DFT results

Pb3F5I (space group Cmc21) / r2SCAN meta-GGA / atomic volume 20.3 Å³ per atom
zinc telluride (space group P63/mmc) / DFT (PBEsol) / electronic density of states near the Fermi level (within about 0.2 eV) 0.278 states/eV per atom / average band velocity magnitude at E_F 5.706 10⁵ m/s